First-principles data

Within RPBE-D3//r²SCAN+rVV10, CF₂ on amorphous SiO₂ with 4.1 Si-CH₃ groups/nm² (undissociated, 0.69 molecules/nm²) (remark: not checked against measurements; one small patch, and a learned potential made the glass; at best metastable, as a reacted form is lower in r2SCAN+rVV10) is found to have an adsorption energy E_ads (negative = exothermic) of -0.17 eV.
CF4 adsorbed on fluorinated monoclinic HfO2(001), with 7.6 bridging F per nm² (coverage 0.95 per nm², intact) was studied in r²SCAN+rVV10 (remark: not checked against measurements; one of several forms of this termination; the surface is metastable, as it has a lower form), where its adsorption energy E_ads (negative = exothermic) equals -0.42 eV.
HF on mono-H-terminated Si(100)-(2×1), both dimer atoms carrying one H each (undissociated, 0.85 molecules/nm²) was studied in RPA+rSE@PBEsol//r²SCAN+rVV10 (remark: not checked against measurements), where its adsorption energy E_ads (negative = exothermic) equals -0.21 eV.
EtOH adsorbed on hydroxylated α-Al2O3(0001), with 15.3 bridging OH per nm² (coverage 0.73 per nm², intact) was studied in ωB97M-V//r²SCAN+rVV10 (remark: not checked against measurements), where its adsorption energy E_ads (negative = exothermic) equals -0.74 eV.
CH₃Cl* on Co/Si-terminated CoSi₂(110) was studied in optB88-vdW//rev-vdW-DF2 (remark: the same calculation in rev-vdW-DF2 missed its lab check), where its E_ads (negative if bound) equals -0.60 eV and its formation energy relative to CH₄(g), HCl(g) and H₂(g) equals 0.23 eV.
Within rev-vdW-DF2, AlCl₃ adsorbed on a bare NiSi(010) slab, Pnma convention with the shortest lattice constant along b (undissociated, 0.89 molecules/nm²) (remark: not checked against measurements; may include a relaxation of the slab itself; the thin slab distorts; counts from the monomer, though the vapour can be largely dimers; the surface is metastable, as it has a lower form) is found to have an adsorption energy E_ads (negative = exothermic) of -1.96 eV.
Within RPBE-D3//r²SCAN+rVV10, phenol adsorbed on hydroxylated anatase TiO2(001), with 4.7 terminal OH per nm² (coverage 0.78 per nm², intact) (remark: not checked against measurements; the real surface's reconstruction is left out) is found to have an adsorption energy E_ads (negative = exothermic) of -0.93 eV.
Within RPBE//rev-vdW-DF2, MoF₆ on the (110) surface of molybdenum precovered with 5.3 hydrogen atoms per nm² (1.12 nm² surface supercell) (remark: the same calculation in rev-vdW-DF2 missed its lab check on clean surfaces) is found to have an E_ads (negative if bound) of -1.57 eV and a coverage-induced change in adsorption energy from the clean surface (positive if weaker) of -0.11 eV.